DFT results

compound, space group, system, observed, theory, remark, result
D022 VPt3, I4/mmm, -, "VPt3 (phase not stated): ordered moment 1 μB (for V, 1.7 K, atomically ordered)", r²SCAN+SOC, -, density of states within about 0.2 eV of the Fermi energy 0.781 states/eV per atom; max. atomic spin moment ms 1.288 Bohr magnetons; maximum on-site orbital magnetic moment (absolute value) 0.058 Bohr magnetons
Cu₂GeS₃, Imm2, "-2.25% uniaxial strain along [010], other dimensions held", -, TM, -, density of states within about 0.2 eV of the Fermi energy 0.081 states/eV per atom
CuRhAg₄, I422, -, -, AM05, -, density of states within about 0.2 eV of the Fermi energy 0.463 states/eV per atom
MgScPtAu, F-43m, -, -, optPBE-vdW, -, density of states within about 0.2 eV of the Fermi energy 0.538 states/eV per atom; mean magnitude of the group velocity on the Fermi surface 7.416 10⁵ m/s; isotropic shear modulus μ (Hill approximation) 36.25 GPa; Young's modulus (Voigt–Reuss–Hill average) 98.02 GPa; C11 142.2 GPa; C12 94.63 GPa
InLa₂CaN, P4/mmm, -, -, r²SCAN+SOC, -, density of states within about 0.2 eV of the Fermi energy 0.341 states/eV per atom
Nb4CSb2P, P-3m1, on the lattice of Zr4CSb2P, -, OFR2, -, density of states within about 0.2 eV of the Fermi energy 0.542 states/eV per atom
Sr2PdCu, R3m, -1% biaxial strain in the (11-20) plane, -, AM05, -, density of states within about 0.2 eV of the Fermi energy 0.660 states/eV per atom; mean magnitude of the group velocity on the Fermi surface 4.659 10⁵ m/s
Fe₂YLaGe₂Si₄, Amm2, -, -, PBEsol, -, density of states within about 0.2 eV of the Fermi energy 0.420 states/eV per atom; isotropic shear modulus μ (Hill approximation) 68.61 GPa; Young's modulus (Voigt–Reuss–Hill average) 173.2 GPa; Voigt-Reuss-Hill Poisson ratio ν_VRH 0.262; aggregate compressional wave velocity VP 5.955 km s⁻¹; polycrystalline shear wave velocity 3.382 km s⁻¹
NbIrCo2, P4/mmm, +0.8% biaxial strain in the (110) plane, -, HSE06, -, density of states within about 0.2 eV of the Fermi energy 0.314 states/eV per atom; mean magnitude of the group velocity on the Fermi surface 5.293 10⁵ m/s; strain energy per atom 2.970 meV atom⁻¹; mean in-plane stress σ∥ (positive = tensile) 4.717 GPa
CoZnTi₄N₂, Amm2, "+2.4% biaxial strain in the (010) plane, other dimensions held", -, r2SCAN, -, density of states within about 0.2 eV of the Fermi energy 0.596 states/eV per atom; strain energy per atom 19.04 meV atom⁻¹; mean in-plane stress σ∥ (positive = tensile) 9.961 GPa
SnHgSe, Cmme, -, -, LDA (VWN), -, density of states within about 0.2 eV of the Fermi energy 0.133 states/eV per atom
IrRuZrSi₂, I4̄m2, on the lattice of ZrRuCoSi2, -, PBEsol, -, density of states within about 0.2 eV of the Fermi energy 0.466 states/eV per atom; intraband plasma frequency ωp (isotropic average) 5.251 eV; unscreened plasma energy in the basal plane 4.585 eV; Drude plasma energy ħω_p along the c axis 6.379 eV; mean ρ0 × λ over crystal directions 10.81 10⁻¹⁶ Ω m²; basal-plane ρλ 13.29 10⁻¹⁶ Ω m²
NbWAl, I4mm, -, -, LDA, -, density of states within about 0.2 eV of the Fermi energy 0.494 states/eV per atom; mean magnitude of the group velocity on the Fermi surface 4.046 10⁵ m/s
Mg2ScPd, F-43m, -, -, AM05+SOC, -, density of states within about 0.2 eV of the Fermi energy 0.857 states/eV per atom; mean magnitude of the group velocity on the Fermi surface 3.481 10⁵ m/s
MoCuNi2, I4/mmm, on the lattice of MoPtNi2, -, WC, -, density of states within about 0.2 eV of the Fermi energy 1.234 states/eV per atom; mean magnitude of the group velocity on the Fermi surface 1.809 10⁵ m/s; max. atomic spin moment ms 0.001 Bohr magnetons
Sn6GeSi3, R3m, -, -, PBEsol, "doubtful: the k-mesh, or the interpolation on it, may be too coarse", density of states within about 0.2 eV of the Fermi energy 0.141 states/eV per atom